Computed values

V_O defect in the vicinity of the polar-face 4H-SiC/nitrided SiO₂ interface, 0.4 Å into the amorphous SiO2 from interface 1, the Si face, (0001), of 4H-SiC against nitrided SiO2, total charge 0, reaction: Si-Si + NH3 → Si-NH2 + H-Si / r²SCAN (remark: one path at one site in one model; an end point may not be fully relaxed; may include a change elsewhere in the stack; the path dips below its start; not checked against measurements) / initial-state energy on the reaction path, measured from the bare neutral site and isolated NH₃ 0.04 eV
regular network Si-O bond near the interface of a-SiO₂ with an a-La₂O₃ overlayer, 2.7 Å into the amorphous SiO2 from interface 1, total charge 0, reaction: Si-O + NH3 → Si-NH2 + H-O / RPBE (remark: one path at one site in one model; not checked against measurements) / initial-state energy on the reaction path, measured from the bare neutral site and isolated NH₃ 0.13 eV / apparent activation energy relative to the separated neutral site and gas-phase NH₃ 2.73 eV / ΔEFS vs. neutral site + NH₃(g) -0.06 eV